Simulation summary

amorphous In2O3, O atom (neighbours In at 2.06 Å (which has 4 O), In at 2.10 Å (5 O), In at 2.21 Å (6 O); 2.65 Å from the defect) at an O vacancy (charge +2; the missing O was bonded to 3 In; nearest metals In at 2.1 Å, In at 2.2 Å, In at 2.5 Å, In at 3.4 Å and In at 3.8 Å), 1 eV broadening, energy scale calibrated to ZnO's measured peak | r²SCAN with half a core hole (remark: such values missed their lab check; a learned potential made the glass) | O K-edge absorption onset at a cross section of 0.25 Mb 530.46 eV | E_centroid (O K-edge XAS, 528–548 eV) 537.98 eV | O K-edge XAS peak position (1st of 2 peaks) 534.0 eV | O K-edge absorption peak energy (2nd of 2 peaks) 540.6 eV
InGaZnO4 (amorphous, quench rate = 270 K/ps), O atom (neighbours Ga at 1.83 Å (which has 4 O), Ga at 1.84 Å (4 O), In at 2.17 Å (5 O)), defect-free, quenched sample 6, 1 eV broadening, energy scale calibrated to ZnO's measured peak | r²SCAN with half a core hole (remark: such values missed their lab check; a learned potential made the glass) | O K-edge absorption onset at a cross section of 0.25 Mb 532.53 eV | E_centroid (O K-edge XAS, 528–548 eV) 539.03 eV | O K-edge XAS peak position (1st of 2 peaks) 535.5 eV | O K-edge absorption peak energy (2nd of 2 peaks) 538.2 eV
amorphous In-Ga oxide (In:Ga = 2:1), O atom (neighbours Ga at 2.07 Å (which has 6 O), In at 2.11 Å (6 O), In at 2.14 Å (6 O), In at 2.42 Å (7 O); 3.67 Å from the defect) at an O vacancy (charge +2; the missing O was bonded to 2 In and 2 Ga; nearest metals In at 1.8 Å, Ga at 2.1 Å, In at 2.2 Å, Ga at 2.6 Å and Ga at 3.4 Å), 1 eV broadening, energy scale calibrated to ZnO's measured peak | r²SCAN with a full core hole (remark: such values missed their lab check; a learned potential made the glass; includes a lasting rearrangement of the glass) | O K-edge absorption onset at a cross section of 0.25 Mb 531.82 eV | E_centroid (O K-edge XAS, 528–548 eV) 538.32 eV | O K-edge XAS peak position (1st of 2 peaks) 534.0 eV | O K-edge absorption peak energy (2nd of 2 peaks) 537.4 eV
amorphous 2:3:1 indium-gallium-zinc oxide, O atom (neighbours Ga at 1.80 Å (which has 4 O), In at 2.14 Å (6 O), In at 2.14 Å (6 O)), defect-free, quenched sample 6, 1 eV broadening, energy scale calibrated to ZnO's measured peak | r²SCAN with half a core hole (remark: such values missed their lab check; a learned potential made the glass) | O K-edge absorption onset at a cross section of 0.25 Mb 532.34 eV | E_centroid (O K-edge XAS, 528–548 eV) 538.63 eV | O K-edge XAS peak position (1st of 2 peaks) 534.4 eV | O K-edge absorption peak energy (2nd of 2 peaks) 537.6 eV
amorphous 2:1:2 indium-gallium-zinc oxide, O atom (neighbours Ga at 1.91 Å (which has 4 O), Zn at 2.02 Å (4 O), Zn at 2.15 Å (4 O), In at 2.18 Å (5 O); 2.38 Å from the defect) at an O vacancy (charge +2; the missing O was bonded to 1 In, 1 Ga and 2 Zn; nearest metals Ga at 2.1 Å, Zn at 2.4 Å, In at 2.6 Å, Zn at 2.8 Å and In at 3.1 Å), 1 eV broadening, energy scale calibrated to ZnO's measured peak | LAK with a full core hole on r²SCAN geometries (remark: such values missed their lab check; a learned potential made the glass; includes a lasting rearrangement of the glass) | O K-edge absorption onset at a cross section of 0.25 Mb 532.03 eV | E_centroid (O K-edge XAS, 528–548 eV) 538.48 eV | O K-edge XAS peak position (1st of 4 peaks) 533.2 eV | O K-edge absorption peak energy (2nd of 4 peaks) 540.7 eV | O K-edge absorption peak energy (3rd of 4 peaks) 543.9 eV | energy of the 4th of 4 peaks in the oxygen K-edge X-ray absorption spectrum 546.7 eV
amorphous Ga-Zn oxide (Ga:Zn = 1:1), O atom (neighbours Ga at 1.84 Å (which has 4 O), Ga at 1.85 Å (4 O), Zn at 1.93 Å (4 O); 3.76 Å from the defect) at an O vacancy (charge +2; the missing O was bonded to 2 Ga and 1 Zn; nearest metals Ga at 1.9 Å, Zn at 2.0 Å, Ga at 2.7 Å, Ga at 3.3 Å and Zn at 3.4 Å), 1 eV broadening, energy scale calibrated to ZnO's measured peak | r²SCAN with a full core hole (remark: such values missed their lab check; a learned potential made the glass) | O K-edge absorption onset at a cross section of 0.25 Mb 533.01 eV | E_centroid (O K-edge XAS, 528–548 eV) 538.66 eV | O K-edge XAS peak position (1st of 3 peaks) 536.8 eV | O K-edge absorption peak energy (2nd of 3 peaks) 543.0 eV | O K-edge absorption peak energy (3rd of 3 peaks) 545.2 eV
amorphous 2:1:1 indium-gallium-zinc oxide, O atom (neighbours Zn at 1.91 Å (which has 4 O), In at 2.09 Å (5 O), In at 2.16 Å (6 O), Ga at 2.31 Å (4 O); 2.34 Å from the defect) at an O vacancy (charge 0; the missing O was bonded to 1 In, 1 Ga and 2 Zn; nearest metals In at 1.5 Å, Ga at 1.8 Å, Zn at 1.8 Å, Zn at 2.8 Å and Ga at 3.7 Å), 1 eV broadening, energy scale calibrated to ZnO's measured peak | r²SCAN with a full core hole (remark: such values missed their lab check; a learned potential made the glass) | O K-edge absorption onset at a cross section of 0.25 Mb 531.48 eV | E_centroid (O K-edge XAS, 528–548 eV) 538.47 eV | O K-edge XAS peak position (1st of 3 peaks) 533.6 eV | O K-edge absorption peak energy (2nd of 3 peaks) 535.4 eV | O K-edge absorption peak energy (3rd of 3 peaks) 539.9 eV
amorphous 2:1:3 indium-gallium-zinc oxide, O atom (neighbours Zn at 1.98 Å (which has 4 O), Zn at 2.00 Å (5 O), Zn at 2.08 Å (4 O), In at 2.18 Å (5 O); 2.71 Å from the defect) at an O vacancy (charge +2; the missing O was bonded to 2 In and 1 Zn; nearest metals Zn at 2.3 Å, In at 2.3 Å, In at 2.8 Å, In at 3.1 Å and In at 3.2 Å), 1 eV broadening, energy scale calibrated to ZnO's measured peak | r²SCAN with a full core hole (remark: such values missed their lab check; a learned potential made the glass) | O K-edge absorption onset at a cross section of 0.25 Mb 531.49 eV | E_centroid (O K-edge XAS, 528–548 eV) 538.50 eV | O K-edge XAS peak position (1st of 3 peaks) 534.3 eV | O K-edge absorption peak energy (2nd of 3 peaks) 540.2 eV | O K-edge absorption peak energy (3rd of 3 peaks) 544.6 eV
amorphous gallium-zinc oxide (5:1 Ga:Zn), O atom (neighbours Ga at 1.91 Å (which has 4 O), Ga at 1.92 Å (4 O), Ga at 1.95 Å (5 O); 1.63 Å from the defect) at an O vacancy (charge +2; the missing O was bonded to 2 Ga and 1 Zn; nearest metals Ga at 1.8 Å, Zn at 2.4 Å, Ga at 2.5 Å, Ga at 3.2 Å and Ga at 3.5 Å), 1 eV broadening, energy scale calibrated to ZnO's measured peak | r²SCAN with a full core hole (remark: such values missed their lab check; a learned potential made the glass) | O K-edge absorption onset at a cross section of 0.25 Mb 532.50 eV | E_centroid (O K-edge XAS, 528–548 eV) 538.75 eV | O K-edge XAS peak position (1st of 3 peaks) 534.0 eV | O K-edge absorption peak energy (2nd of 3 peaks) 537.2 eV | O K-edge absorption peak energy (3rd of 3 peaks) 540.3 eV
amorphous 1:3:2 indium-gallium-zinc oxide, O atom (neighbours Ga at 1.83 Å (which has 4 O), Ga at 1.88 Å (4 O), Zn at 2.03 Å (4 O)), defect-free, quenched sample 6, 1 eV broadening, energy scale calibrated to ZnO's measured peak | r²SCAN with a full core hole (remark: such values missed their lab check; a learned potential made the glass) | O K-edge absorption onset at a cross section of 0.25 Mb 532.79 eV | E_centroid (O K-edge XAS, 528–548 eV) 538.48 eV | O K-edge XAS peak position (1st of 2 peaks) 534.7 eV | O K-edge absorption peak energy (2nd of 2 peaks) 537.4 eV
amorphous 1:1:2 indium-gallium-zinc oxide, O atom (neighbours Zn at 1.83 Å (which has 3 O), Ga at 1.86 Å (4 O), Ga at 1.91 Å (4 O); 3.4 Å from the defect) at an O vacancy (charge +2; the missing O was bonded to 2 In and 2 Zn; nearest metals Zn at 1.8 Å, In at 2.3 Å, In at 2.3 Å, Zn at 2.8 Å and Ga at 3.3 Å), 1 eV broadening, energy scale calibrated to ZnO's measured peak | r²SCAN with half a core hole (remark: such values missed their lab check; a learned potential made the glass) | O K-edge absorption onset at a cross section of 0.25 Mb 532.28 eV | E_centroid (O K-edge XAS, 528–548 eV) 539.37 eV | O K-edge XAS peak position (1st of 2 peaks) 537.0 eV | O K-edge absorption peak energy (2nd of 2 peaks) 538.9 eV
amorphous 1:4:1 indium-gallium-zinc oxide, O atom (neighbours Ga at 1.89 Å (which has 4 O), In at 2.11 Å (5 O), Ga at 2.16 Å (5 O), In at 2.21 Å (6 O)), defect-free, quenched sample 2, 1 eV broadening, energy scale calibrated to ZnO's measured peak | r²SCAN with a full core hole (remark: such values missed their lab check; a learned potential made the glass) | O K-edge absorption onset at a cross section of 0.25 Mb 532.36 eV | E_centroid (O K-edge XAS, 528–548 eV) 538.74 eV | O K-edge XAS peak position (1st of 4 peaks) 534.6 eV | O K-edge absorption peak energy (2nd of 4 peaks) 537.2 eV | O K-edge absorption peak energy (3rd of 4 peaks) 540.5 eV | energy of the 4th of 4 peaks in the oxygen K-edge X-ray absorption spectrum 546.8 eV
amorphous Ga-Zn oxide (Ga:Zn = 1:2), O atom (neighbours Zn at 1.95 Å (which has 4 O), Zn at 1.98 Å (4 O), Zn at 2.01 Å (4 O), Zn at 2.02 Å (3 O); 3.26 Å from the defect) at an O vacancy (charge 0; the missing O was bonded to 4 Zn; nearest metals Zn at 1.5 Å, Zn at 1.6 Å, Zn at 1.9 Å, Zn at 2.2 Å and Zn at 3.1 Å), 1 eV broadening, energy scale calibrated to ZnO's measured peak | r²SCAN with a full core hole (remark: such values missed their lab check; a learned potential made the glass) | O K-edge absorption onset at a cross section of 0.25 Mb 531.90 eV | E_centroid (O K-edge XAS, 528–548 eV) 538.43 eV | O K-edge XAS peak position (1st of 2 peaks) 535.0 eV | O K-edge absorption peak energy (2nd of 2 peaks) 542.7 eV
amorphous indium-gallium oxide (1:5 In:Ga), O atom (neighbours Ga at 1.78 Å (which has 4 O), Ga at 1.79 Å (4 O); 3.26 Å from the defect) at an O vacancy (charge 0; the missing O was bonded to 1 In and 2 Ga; nearest metals Ga at 1.4 Å, In at 2.0 Å, Ga at 2.7 Å, Ga at 2.9 Å and Ga at 3.3 Å), 1 eV broadening, energy scale calibrated to ZnO's measured peak | LAK with a full core hole on r²SCAN geometries (remark: such values missed their lab check; a learned potential made the glass) | O K-edge absorption onset at a cross section of 0.25 Mb 531.31 eV | E_centroid (O K-edge XAS, 528–548 eV) 538.59 eV | O K-edge XAS peak position (1st of 3 peaks) 534.6 eV | O K-edge absorption peak energy (2nd of 3 peaks) 541.8 eV | O K-edge absorption peak energy (3rd of 3 peaks) 547.2 eV
amorphous indium-zinc oxide (2:1 In:Zn), O atom (neighbours In at 2.10 Å (which has 5 O), In at 2.11 Å (3 O), In at 2.29 Å (6 O); 2.41 Å from the defect) at an O vacancy (charge 0; the missing O was bonded to 4 In; nearest metals In at 1.7 Å, In at 2.4 Å, In at 2.5 Å, In at 2.8 Å and Zn at 3.7 Å), 1 eV broadening, energy scale calibrated to ZnO's measured peak | r²SCAN with half a core hole (remark: such values missed their lab check; a learned potential made the glass; includes a lasting rearrangement of the glass) | O K-edge absorption onset at a cross section of 0.25 Mb 529.60 eV | E_centroid (O K-edge XAS, 528–548 eV) 537.74 eV | O K-edge XAS peak position (1st of 4 peaks) 530.2 eV | O K-edge absorption peak energy (2nd of 4 peaks) 532.5 eV | O K-edge absorption peak energy (3rd of 4 peaks) 535.5 eV | energy of the 4th of 4 peaks in the oxygen K-edge X-ray absorption spectrum 542.9 eV
amorphous 3:1:1 indium-gallium-zinc oxide, O atom (neighbours Ga at 1.82 Å (which has 4 O), In at 2.08 Å (6 O), In at 2.13 Å (5 O)), defect-free, quenched sample 6, 1 eV broadening, energy scale calibrated to ZnO's measured peak | r²SCAN with a full core hole (remark: such values missed their lab check; a learned potential made the glass) | O K-edge absorption onset at a cross section of 0.25 Mb 532.01 eV | E_centroid (O K-edge XAS, 528–548 eV) 538.51 eV | O K-edge XAS peak position (1st of 4 peaks) 533.8 eV | O K-edge absorption peak energy (2nd of 4 peaks) 536.0 eV | O K-edge absorption peak energy (3rd of 4 peaks) 538.2 eV | energy of the 4th of 4 peaks in the oxygen K-edge X-ray absorption spectrum 541.3 eV